formula, space group, system, theory, volume [Å3/atom]
HfNbN2, Imma, at 10 GPa, PET-OMat-S (machine-learned potential), 11.0
AlN₈Sc₄Y₃, "Pm, monoclinic", -, PET-OMat-S (machine-learned potential), 12.5